Calculated properties

Q: What does PBE0-D3(BJ)//ωB97X-D3(BJ) give for gaseous In(dmae) (name: (2-dimethylaminoethoxo)indium) (remark: not checked against measurements)?
A: The vertical ionization energy is 7.59 eV and the adiabatic ionization energy is 7.47 eV.

Q: What does rev-vdW-DF2 give for the reaction Mo(N(CH3)2)4(g) + 16/3 O3(g) → Mo(s) + 8 CO2(g) + 12 H2(g) + 2 N2(g) (remark: this method missed its lab check, putting depositions too far uphill)?
A: The electronic reaction energy is -35.77 eV, the reaction free energy with each gas at 1 bar (200 °C) is -47.30 eV, the reaction free energy with each gas at 1 bar (300 °C) is -49.25 eV and the reaction free energy with each gas at 1 bar (400 °C) is -51.23 eV.

Task: estimate the RPBE//rev-vdW-DF2 result for the adsorbed Ta(NH₃)F₂ species on the N-terminated (10-11) facet of ε-phase TaN (remark: the same calculation in rev-vdW-DF2 missed its lab check).
Answer: formation energy (against Ta(s), HF(g), NH3(g) and H2(g)) -3.85 eV

Task: estimate the DFT (r2SCAN) result for the Hᵢ–C_Al pair in α-Al₂O₃ [No. 167] (charge +2, C1 symmetry, local vibrational mode: the 6th highest of 6, mostly of atoms other than the defect's H and C) (remark: its lab check passed, but had no case like this; may depend on the cell's size and k-points).
Answer: harmonic wavenumber 1091 cm-1

Task: estimate the PBE0-D3(BJ)//ωB97X-D3(BJ) result for the gas-phase ion-pair formation e⁻ + Ti(SMe)4 → Ti(SMe)3⁺ + SMe⁻ + e⁻ (remark: not checked against measurements).
Answer: thermochemical threshold energy at 0 K 8.18 eV

Task: estimate the r2SCAN+rVV10 result for the etch step (*N)2SiF2 + HF(g) + NH3(g) → (*N)SiF3 + *NH + NH3(g) (HF breaking the Si-N back bond, with NH3 as the proton's relay; once the site has reacted with 1 HF) on a-Si₃N₄ slab carrying 4.3 F and 4.3 NH per nm² of surface (cleavage of the 1.72 Å bond of the Si initially coordinated by F at 1.58 and 1.58 Å and N at 1.72 and 1.74 Å, cell area 1.16 nm²) (remark: this method missed its lab check on barriers; a higher saddle may lie on the way; its edge-sharing tetrahedra may be unusually reactive; one patch of a glass that a learned potential made; one site of one small amorphous model; the surface is metastable, as it has a lower form).
Answer: transition-state energy (relative to the separated reactants) -0.56 eV and reverse barrier (from the adsorbed products) 0.97 eV

Q: What does DFT (r2SCAN) give for H on O's site in ferroelectric LiNbO3 [R3c]?
A: The distance from the H atom to its nearest neighbour, O (charge +3) is 0.99 Å, the displacement of the H atom from the lattice site (charge +3) is 2.95 Å, the distance from the H atom to its nearest neighbour, Nb (charge 0) is 1.98 Å and the displacement of the H atom from the lattice site (charge 0) is 0.08 Å.

Task: estimate the HSE06 on r2SCAN geometries result for an O atom (bonded to 1 Ga and 2 Zn; 3.98 Å from the defect) at interstitial H (charge -1; as a hydroxyl; nearest metals Zn at 2.5 Å, Zn at 2.5 Å, In at 2.6 Å, In at 2.9 Å and In at 3.0 Å) in amorphous indium gallium zinc oxide with an atomic ratio of In:Ga:Zn = 4:2:3 (remark: such values missed their lab check; a learned potential made the glass; it may ionize in a larger cell; metals trap two of the electrons, and in HSE06 such forms are almost never as stable as charge +1).
Answer: quadrupole coupling C_Q of ¹⁷O 5.10 MHz